- ZnHgSe₂ (I4̄2d, #122): r²SCAN atomic volume 26 Å3/atom
- Nb₂SnSe₄ (P3̄m1, #164): r2SCAN+rVV10 formation energy -0.8 eV atom⁻¹
- zinc blende manganese selenide: r²SCAN (remark: not an altermagnet) degree of spin polarisation of a current flowing in the best direction 0.00 %, maximum altermagnetic splitting ΔE_max 0.00 eV, average altermagnetic spin splitting 0.000 eV
- Sr2HfO3 (Immm): r²SCAN total magnetic moment per atom 0.0 μB/atom
- SnAg₂Sc (Fm3̄m, #225): r²SCAN computed band gap 0.0 eV
- WB₄ (tungsten tetraboride) (Immm, #71), (001) facet: r²SCAN workfunction 5.2 eV
- Fe2S3 (Cmc21): r2SCAN+rVV10 formation energy -0.4 eV atom⁻¹
- Ni₂Y₂O₅ (Cmcm, #63): r2SCAN+U formation energy -2.6 eV atom⁻¹
- Co₃Se₄ (tricobalt tetraselenide) (Cmce, #64): r²SCAN total magnetic moment per atom 0.4 μB/atom
- Ni₂TiO₄ (nickel orthotitanate) (Fd3̄m, #227), (100) facet: r2SCAN+U (remark: may be polar) surface energy γ 2.2 J m⁻²
- Cu2ZrO3 (I4/mmm): r²SCAN total magnetic moment per atom 0.0 μB/atom
- Al₂Fe₂Mn₆Nb₂TaZr₂ (I4̄, #82): r²SCAN formation energy -0.2 eV atom⁻¹